{"compound": "Mg5Zn3O8", "space_group": "R3m", "system": "F substituting for O (site 3 of 8), 4.17% F", "method": "r2SCAN+D3(BJ)-ATM", "remark": "doubtful", "net spin moment of the cell [μB]": 0.360, "largest spin moment on one atom [μB]": 0.014}
{"compound": "Al2Pt2CoTi", "space_group": "Amm2, no. 38", "system": "niobium replacing titanium, 1 in 6", "method": "DFT-PBE", "remark": "doubtful", "net spin moment of the cell [μB]": 2.251}